{"compound": "a-W0.51Hf0.39Ni0.1", "method": "DFT-r2SCAN", "remark": "a learned potential made the glass; some cells are partly ordered", "mass density ρm [g/cm3]": 15.7}
{"compound": "a-Sc0.49Zr0.3Hf0.21O1.75", "method": "r²SCAN+rVV10", "remark": "a learned potential made the glass", "harmonic specific heat at 500 K [J g⁻¹ K⁻¹]": 0.536, "harmonic specific heat at 600 K [J g⁻¹ K⁻¹]": 0.554}
{"compound": "a-Ta0.73Si0.27O2.37", "method": "r²SCAN+rVV10", "remark": "a learned potential made the glass", "amorphous limit of thermal conductivity (Cahill–Pohl) at room temperature [W/m-K]": 0.70, "high-temperature limit of the Cahill-Pohl minimum thermal conductivity [W/m-K]": 0.75, "longitudinal sound velocity [km s⁻¹]": 3.73, "transverse elastic wave velocity [km s⁻¹]": 2.20}
{"compound": "a-Ge0.13Sb0.25Te0.25Se0.37", "method": "r²SCAN+rVV10", "remark": "a learned potential made the glass", "harmonic specific heat at 500 K [J g⁻¹ K⁻¹]": 0.244, "harmonic specific heat at 600 K [J g⁻¹ K⁻¹]": 0.245}
{"compound": "amorphous La2Hf2O7", "system": "B on Hf's site, mean over sites", "method": "DFT-HSE06", "remark": "this method failed its lab check; a learned potential made the glass; the carrier often lies away from the defect", "E(0/-) - E_VBM [eV]": 0.94, "E_CBM - E(0/-) [eV]": 4.39}
{"compound": "a-Ge0.45Sb0.18Te0.37", "method": "r²SCAN+rVV10", "remark": "a learned potential made the glass", "harmonic specific heat at 500 K [J g⁻¹ K⁻¹]": 0.242, "harmonic specific heat at 600 K [J g⁻¹ K⁻¹]": 0.243}
{"compound": "a-Ti0.51Hf0.26Nb0.18Al0.05", "method": "DFT-r2SCAN", "remark": "a learned potential made the glass; some cells are partly ordered; this method failed its lab check", "κe + κph at room temperature [W/m-K]": 4.82, "thermal conductivity (electronic, 300 K) [W/m-K]": 4.30, "lattice thermal conductivity at room temperature [W/m-K]": 0.53}
{"compound": "amorphous silicon boron aluminum calcium oxynitride (B/(Si+B+Al+Ca) = 0.26, Al/(Si+B+Al+Ca) = 0.24, Ca/(Si+B+Al+Ca) = 0.14, N/(N+O) = 0.3)", "method": "DFT-r2SCAN", "remark": "a learned potential made the glass", "DC dielectric constant": 7.433}
{"compound": "a-O-Sc (40 at.% Sc, balance O)", "system": "O self-interstitial (O_i), mean over sites, Fermi level at the valence band's top, against O2 molecules", "method": "DFT-HSE06", "remark": "this method failed its lab check; a learned potential made the glass", "ΔEf (charge state +1) [eV]": -0.36, "ΔEf (charge state 0) [eV]": 0.53, "ΔEf (charge state -1) [eV]": 2.90, "ΔEf (charge state -2) [eV]": 4.32}
{"compound": "a-Zn0.69W0.19Ge0.12O1.5", "method": "r²SCAN+rVV10", "remark": "a learned potential made the glass", "harmonic specific heat at 500 K [J g⁻¹ K⁻¹]": 0.493, "harmonic specific heat at 600 K [J g⁻¹ K⁻¹]": 0.509}
{"compound": "a-Fe0.75Ta0.12P0.13", "method": "DFT-r2SCAN", "remark": "a learned potential made the glass", "dens. [g/cm3]": 8.936, "mean coordination number ⟨r⟩": 12.455, "average bond length d_avg [Å]": 2.621, "energy of formation ΔEf [eV per atom]": -0.064}
{"compound": "a-In0.71Zn0.29Ox", "method": "DFT-r2SCAN", "remark": "a learned potential made the glass", "DC dielectric constant": 15.562}
{"compound": "a-As0.45Se0.35S0.2", "method": "r²SCAN+rVV10", "remark": "a learned potential made the glass", "high-frequency dielectric constant": 7.91, "relative permittivity εr (static)": 11.4}
{"compound": "a-Ti0.6Al0.16Te0.24O1.92", "method": "r²SCAN+rVV10", "remark": "a learned potential made the glass", "dens. [g/cm3]": 4.195, "Young's modulus of elasticity [GPa]": 87.530, "average cation coordination number": 5.043, "average bond length d_avg [Å]": 1.917, "energy of formation ΔEf [eV per atom]": -2.738}
{"compound": "a-Hf0.51Al0.24Sr0.16Ti0.09O1.72", "method": "r²SCAN with HSE06's shift", "remark": "a learned potential made the glass", "theoretical Tauc band gap [eV]": 4.750, "refractive index n at λ = 633 nm": 1.959}
{"compound": "a-As0.2Te0.6Se0.07S0.13", "method": "r²SCAN with HSE06's shift", "remark": "a learned potential made the glass", "refractive index n at λ = 1550 nm": 4.333}